First-principles data

C8H20N6NiS2 in P-1 was studied in r2SCAN+rVV10 shifted to the HSE06 gap, where its n(0) equals 1.75, its high-frequency dielectric constant equals 3.07, its n at 589 nm equals 1.78, its optical birefringence (λ → ∞) equals 0.266, its 589 nm birefringence equals 0.292 and its Abbe no. equals 34. Within r²SCAN, Co3Ni in P21/m is found to have a Ni atomic magnetic moment μ(Ni) of 0.76 μB. F2La2OSe in R-3m was studied in GW (G₀W₀@r2SCAN), where its theoretical band-gap energy equals 4.5 eV. BiHfNb in C2/m was studied in r²SCAN, where its absorptive part of the interband relative permittivity at 3 eV equals 17 and its absorptive part of the interband relative permittivity at 5 eV equals 12. Within r²SCAN, Bi2Na3O6Sc in C2/m is found to have a m_h* along b of 0.83 m_0 and a hole effective mass along the a axis of 0.88 m_0. AlGa2Ti in I4/mmm was studied in r²SCAN, where its theoretical band-gap energy equals 0.0 eV. AuLuNi4 in F-43m was studied in r²SCAN, where its elastic tensor component C11 equals 265 GPa, its elastic tensor component C12 equals 123 GPa and its elastic tensor component C44 equals 85.2 GPa. Hf2MoSb in P4/mmm was studied in r²SCAN, where its mean imaginary part of the interband dielectric function from 800 to 2500 nm equals 23.